Calculated properties

delafossite AgInO₂ (112̄0) surface, 9.9 Å slab; PET-OMat-S (machine-learned potential); γ_surf 0.80 J/m²
rocksalt BaTe (110) surface [Fm3̄m, cubic], 4.9 Å slab; DFT-PBEsol; γ_surf 0.47 J/m²
ZrP₂ (010) surface [Pnma, orthorhombic], 5.2 Å slab; RPBE (remark: doubtful: it includes the strain energy of another functional's geometry); γ_surf 1.07 J/m²
PtS [P42/mmc], (101) surface, 18.1 Å film; DFT-PBEsol; γ_surf 0.92 J/m²
ordered In₀.₆Al₀.₄As (112̄0) surface [R3m, rhombohedral], 6.3 Å slab; DFT-PBEsol; γ_surf 0.64 J/m²
CuNbO₃ (100) surface [C2/m, monoclinic], 10.2 Å slab; rev-vdW-DF2 (remark: doubtful: it includes the strain energy of another functional's geometry); γ_surf 0.52 J/m²
HfWN₂ (112̄0) surface [P6̄m2, hexagonal], 4.4 Å slab; PET-OMat-S (machine-learned potential); γ_surf 2.03 J/m²
LiNbO3-type LiTaO₃ (112̄0) surface, 7.7 Å slab; DFT-PBEsol; γ_surf 1.45 J/m²
Sr₄PdPb (100) surface [Pmn2₁, orthorhombic], 10.7 Å slab; DFT-r2SCAN (remark: doubtful: it includes the strain energy of another functional's geometry); γ_surf 0.47 J/m²
ordered Sn₀.₅Si₀.₅O₂ (100) surface [P2₁, monoclinic], 4.6 Å slab; MACE-MPA-0 (machine-learned potential); γ_surf 0.36 J/m²
Ru₂PtNi (010) surface [Cm, monoclinic], 6.6 Å slab; DFT-r2SCAN (remark: doubtful: it includes the strain energy of another functional's geometry); γ_surf 2.68 J/m²
TiO₂-B (100) surface, 17.6 Å slab; WC (remark: doubtful: it includes the strain energy of another functional's geometry); γ_surf 0.81 J/m²; vs measured: TiO2 (rutile, P42/mnm): mean surface energy = 2.2 J/m² (surface enthalpy)